First-principles data

r2SCAN+rVV10 predicts that the (112) surface of HgZnO₂ (I4̄m2, #119) has a surface formation energy of 0.71 J/m^2.

r2SCAN+rVV10 predicts that Sb₂SeS₂ (R3̄m, #166) has a modulus of rigidity of 22 GPa and an E-modulus of 54 GPa.

DD-r2SCANH with spin-orbit coupling gives BeGaNS (R3m, #160) a theoretical bandgap energy of 3.16 eV.

r2SCAN meta-GGA predicts that Cu₂GaAlS₄ (I4̄, #82) has a modulus of rigidity of 39 GPa and an E-modulus of 101 GPa.

r2SCAN meta-GGA gives B22P4S3 (C2/m) a mean atomic volume of 10.0 Å^3/atom.

DFT (PBEsol) predicts that Sc₇As₄Te₃ (R3̄m, #166) has a mass per unit volume of 5.45 g/cc, an energy relative to competing phases of 11 meV per atom and an electronic density of states at the Fermi level N(EF) of 0.40 per eV per atom.

HSE06 hybrid DFT predicts that Y₂MoO₆ (Ccce, #68) has a theoretical bandgap energy of 3.99 eV.

r2SCAN+rVV10 predicts that CdSnN2 (Pna21) has an enthalpy of formation of 0.05 eV/atom.